DFT results

Within DFT (r2SCAN), grain-boundary H in fcc Cu (Σ13 symmetric tilt, plane (431), axis [-111]) (solute in interstitial positions, 3.07 per nm² of boundary area) (remark: the solute changed the boundary's structure) is found to have a shortest H-Cu distance of 1.72 Å, a Bader charge of the H solute of -0.26 e and an expansion normal to the boundary, relative to the clean one of 0.10 Å.